Calculated properties

- HfTaMoNb2C5 [Imm2]: GGA-PBE (remark: doubtful: the cell and its end members may not have kept one structure) mixing enthalpy with respect to Imm2 HfTa2Nb2C5 and Imm2 HfMo2Nb2C5 -2.196 meV/atom